Computed values

Formula & Symmetry & Case & Functional & Result \\
\hline
pyrite-type palladium diselenide & - & Cl$_{Se}$, 12.5% Cl & LAK & DOS within ~0.4 eV of E$_{F}$ 0.486 states/eV per atom \\
(110)-oriented tetragonal ZnMg$_{4}$O$_{5}$ surface & I4/m & 4.7 Å film & PBEsol & γ$_{surf}$ 1.84 J/m2 \\
BiSb5Te9 & Cm & sheet, 1 layer & PBE+D3(BJ) & conduction-band effective mass 0.10 m0 \\
monoclinic Al$_{3}$Ga$_{4}$Sb$_{7}$ & Cm & As$_{Sb}$ (site 1 of 7), 1 in 21 & B3LYP & calculated maximum gap around the Fermi energy 1.724 eV; calculated energy gap between occupied and unoccupied states 1.724 eV \\
CuAu-type GaInP$_{2}$ & - & - & GFN1-xTB (tight binding) & Hill shear modulus 32.53 GPa; Young's modulus E in the Hill approximation 84.89 GPa; energy relative to the composition-weighted average of InP and GaP in their F$\bar{4}$3m forms -126 meV atom⁻¹; VRH Poisson's ratio 0.305; longitudinal wave velocity of the polycrystalline aggregate 5.223 km s⁻¹; transverse acoustic velocity v$_{T}$ in polycrystalline form 2.766 km s⁻¹ \\
(10$\bar{1}$0)-oriented trigonal AlInAs$_{2}$ surface & P$\bar{3}$m1 & 10.0 Å film & SevenNet-l3i5 (machine-learned potential) & γ$_{surf}$ 0.44 J/m2 \\
cubic NaK & Pm$\bar{3}$m & - & PBE & mean atomic volume 53.7 A^3/atom \\
ThCd2 & - & (11-20) film, about 8 Å thick & LDA (VWN) & DOS within ~0.2 eV of E$_{F}$ 1.087 states/eV per atom \\